{"formula": "chalcopyrite CuBS2", "case": "Hg atom occupying a Cu lattice site, 1 of 8 replaced", "xc": "DFT (r2SCAN)", "substitution energy [eV]": 3.40}
{"formula": "InGaS2Se", "sg": "Cm, no. 8", "case": "As atom occupying a S lattice site (next to 1 Ga and 2 In), 1 of 12 replaced", "xc": "hybrid DFT (HSE06)", "substitution energy [eV]": 1.80}
{"formula": "Zr3AlN", "case": "(110)-oriented film, approximately 10 Å thick, with Zn on the outermost Al sites", "xc": "DFT (r2SCAN)", "work function [eV]": 3.19}
{"formula": "cubic pyrochlore Ca2Ta2O7", "case": "Ag atom occupying a Ca lattice site, 1 of 8 replaced", "xc": "DD-RSH-CAM", "calculated gap between filled and empty levels [eV]": 3.031, "net spin moment of the cell [μB]": 1, "largest spin moment on one atom [μB]": 0.494}
{"formula": "Si7CGe6", "sg": "R3, no. 146", "case": "neutral O interstitial, 28-atom simulation cell, with respect to the elemental phases", "xc": "DFT (r2SCAN)", "formation energy [eV]": -2.17}
{"formula": "rocksaline MgMoN2(11-20) slab", "case": "thickness t = 4.3 Å", "xc": "hybrid DFT (HSE06)", "electron affinity [eV]": 3.65}
{"formula": "Zn7S4Se3", "sg": "R3, no. 146", "case": "Br atom occupying a Se lattice site, 1 of 6 replaced", "xc": "SevenNet-l3i5+D3(BJ) (machine-learned potential)", "substitution energy [eV]": -0.01}
{"formula": "Sc6Ge2PTe3(010) slab", "sg": "C2/m, no. 12", "case": "thickness t = 5.9 Å", "xc": "DFT-PBEsol", "surface energy [J/m2]": 1.34}
{"formula": "FePt2Ni", "sg": "P4/mmm, no. 123", "xc": "DFT-PBEsol", "lattice constant a [Å]": 3.813, "lattice constant c [Å]": 3.631, "measured": "a = 3.871, c = 3.635 Å (ferronickelplatinum)"}
{"formula": "fluorite-type PtSn2", "sg": "Fm-3m, no. 225", "case": "Be atom occupying a Pt lattice site, 1 of 8 replaced", "xc": "hybrid DFT (HSE06)", "density of states within about 0.4 eV of the Fermi level [states/eV per atom]": 0.289}
{"formula": "MgY2Rh", "sg": "P4/mmm, no. 123", "case": "In atom occupying a Mg lattice site, 1 of 8 replaced", "xc": "DFT (r2SCAN)", "density of states within about 0.4 eV of the Fermi level [states/eV per atom]": 0.669}
{"formula": "Cs2RbI3", "sg": "Immm, no. 71", "xc": "hybrid DFT (HSE06)", "lattice constant a [Å]": 5.437, "lattice constant b [Å]": 7.718, "lattice constant c [Å]": 16.33, "density [g/cm³]": 3.548, "mean distance to the nearest neighbour [Å]": 3.809, "shortest distance between two atoms [Å]": 3.758}